DFT results

At the HISS level, SnPd4Ca2Si3 [P-4m2, #115] shows a density of states within about 0.4 eV of the Fermi energy of 0.358 states/eV per atom.